Computed values

Task: estimate the LDA result for a 2D sheet of IrO$_{2}$ (iridium dioxide) (bilayer, parallel stacking, O over O).
Answer: DOS within ~0.2 eV of E$_{F}$ 0.756 states/eV per atom and interlayer binding energy of the bilayer 0.286 J m-2

Q: What does PBE give for a 2D sheet of NbSSe (parallel-stacked bilayer, Se on top of S)?
A: The DOS within ~0.2 eV of E$_{F}$ is 0.900 states/eV per atom.

Task: estimate the LDA result for a 2D sheet of ordered PtS$_{0.5}$Te$_{0.5}$ (bilayer, one layer rotated by 180°, S directly above Pt).
Answer: DOS within ~0.2 eV of E$_{F}$ 0.546 states/eV per atom

Task: estimate the rev-vdW-DF2 result for a 2D sheet of TiSe$_{2}$ (titanium(IV) selenide).
Answer: DOS within ~0.2 eV of E$_{F}$ 0.334 states/eV per atom

Task: estimate the LDA result for a 2D sheet of GeSb$_{2}$S$_{4}$ (parallel-stacked bilayer, S on top of Sb).
Answer: DOS within ~0.2 eV of E$_{F}$ 0.087 states/eV per atom and interlayer binding energy of the bilayer 0.238 J m-2

Task: estimate the rev-vdW-DF2 result for a 2D sheet of TaS$_{2}$ (tantalum(IV) sulfide) (bilayer, parallel stacking, S over S).
Answer: DOS within ~0.2 eV of E$_{F}$ 0.517 states/eV per atom and interlayer binding energy of the bilayer 0.272 J m-2

Q: What does LDA give for a 2D sheet of SnSTe (parallel-stacked bilayer, Te on top of Sn)?
A: The DOS within ~0.2 eV of E$_{F}$ is 0.356 states/eV per atom.

Task: estimate the LDA (VWN) result for a 2D sheet of ZrTe$_{2}$ (zirconium(IV) telluride).
Answer: DOS within ~0.2 eV of E$_{F}$ 0.346 states/eV per atom